Simulation summary

Formula, Symmetry, Case, Theory, Remark, Calculated band gap Eg [eV]
AsGaP2Te6, #4, -, HSE06@PBE, "doubtful: the step to a band edge, which was taken from another method's bands, may not hold here", 0.55
O4ScTa, #119, "+3% [100] uniaxial strain, lateral dimensions fixed", HSE06 hybrid DFT, -, 4.08